hybrid DFT (HSE06) run on Ca4PbO5 (space group I4/m) (remark: doubtful: the cell's symmetry or starting geometry may have kept it from a lower structure) finished: theoretical smallest direct gap = 3.498 eV
HISS run on Re2MoS5Se (space group Cm) finished: theoretical smallest direct gap = 1.405 eV
hybrid DFT (HSE06) run on Cd3HgSTe3 (space group Pm), pressure: 6 GPa finished: theoretical smallest direct gap = 1.135 eV
DFT (r2SCAN) run on AgTlGeF6 (space group P312), (0001) plane strained biaxially by -4.5% finished: theoretical smallest direct gap = 3.404 eV